Formula, Symmetry, Functional, K_0 [GPa], experiment
Zn6Se2STe3, P31m, GGA-PBE, 50, -
K3RbNi2O4, Amm2, SevenNet-0+D3(BJ) (machine-learned potential), 30, -
Se, P3121, PBE+D3(BJ), 27, "bulk modulus 9.1 GPa (hexagonal, 298 K)"
ordered MgSi0.5Ge0.5O3, "R3, #146", rigid-ion Morse (force field), 194, -